* NbAl12 (Im-3), neutral Al interstitial, 26-atom cell, Al-rich: PBEsol (remark: doubtful) energy of formation 1.48 eV
* rock-salt sodium bromide, (110) surface, 10.5 Å thick layer: LDA surface energy γ 0.37 J/m2; vs measured: NaBr (Fm-3m): surface energy 0.178 J/m² ((001) face, extrapolated to 0 K, cleavage or contact angle)